{"formula": "trigonal Hg2Ti4ON", "sg": "#164", "xc": "r2SCAN", "density [g/cm³]": 9.11, "energy above competing phases [meV/atom]": 46, "cohesive energy [eV/atom]": 4.67, "states at Fermi level [per eV per atom]": 0.41}
{"formula": "Na2AuSb", "sg": "Cmcm", "xc": "AMSET without the carriers' screening of phonons (r2SCAN's bands fitted to HSE06's, with spin-orbit coupling)", "share of polar phonons in the pure crystal's scattering of electrons at 600 K [%]": 95, "ratio of the best axis's peak power factor with electrons at 600 K by AMSET to the worst axis's at that doping": 6.9, "peak power factor with electrons at 600 K by AMSET along the best axis [μW/(cm K²)]": 37.1, "conductivity with 10¹⁹ electrons per cm³ at 600 K by AMSET [S/cm]": 114, "mobility with 10¹⁹ electrons per cm³ at 600 K by AMSET [cm²/(V s)]": 71}
{"formula": "trigonal MnMg2F6", "sg": "#162", "xc": "r2SCAN+U", "remark": "the magnetic order is undecided", "net moment [μB per atom]": 0.00}
{"formula": "tetragonal HgCuS2", "sg": "#122", "xc": "r2SCAN", "volume [Å³ per atom]": 21.1}
{"formula": "Tb3AlS6", "sg": "Cmc21", "xc": "r2SCAN+rVV10", "energy of formation [eV per atom]": -2.16}
{"formula": "cubic Zr3MgN", "sg": "#221", "case": "element: Zr", "xc": "r2SCAN, harmonic", "lowest optical phonon at Γ (negative if imaginary) by r2SCAN [cm⁻¹]": 164, "highest phonon at Γ without the LO shift by r2SCAN [cm⁻¹]": 517, "lowest phonon among the waves that double the cell (negative if imaginary) by r2SCAN [cm⁻¹]": 25, "most imaginary phonon (negative, or 0 if there is none) by r2SCAN [cm⁻¹]": 0, "top of the phonon spectrum by r2SCAN [cm⁻¹]": 517, "mean phonon frequency by r2SCAN [cm⁻¹]": 238}
{"formula": "CsNO3", "sg": "Pmmn", "xc": "HSE06+D3", "theoretical band gap [eV]": 5.31}
{"formula": "hexagonal Zr5BSb3", "sg": "#193", "xc": "r2SCAN, for the best-conducting or the mean polarisation", "remark": "above a zero of ε1 at 0.26 eV that is too damped to count", "energy of the lowest plasmon for the best-conducting or the mean polarisation [eV]": 17.53}
{"formula": "rhombohedral Co17Y2", "xc": "r2SCAN", "volume [Å³ per atom]": 12.6}
{"formula": "Ac4GeSe3", "sg": "R-3m", "xc": "r2SCAN", "volume [Å³ per atom]": 32.8}
{"formula": "Y2MgTe4", "sg": "Fd-3m", "xc": "Boltzmann equation in r2SCAN", "share of the lattice thermal conductivity that is tunnelling between modes at 300 K by the Boltzmann equation in r2SCAN [%]": 3.15, "ratio of the best direction's lattice thermal conductivity to the worst's at 300 K by the Boltzmann equation in r2SCAN": 1.00, "lattice thermal conductivity in its worst direction at 300 K by the Boltzmann equation in r2SCAN [W/(m K)]": 3.87, "mean width of the phonons, as a share of their frequency, at 300 K by the Boltzmann equation in r2SCAN [%]": 1.12, "mean lattice thermal conductivity in r2SCAN at 300 K [W/(m K)]": 3.87}
{"formula": "rhombohedral SrBaO2", "sg": "#166", "xc": "r2SCAN with the gap of HSE06, with independent particles", "film's extinction coefficient k at 193 nm": 0.41, "film's refractive index n at 193 nm": 2.18}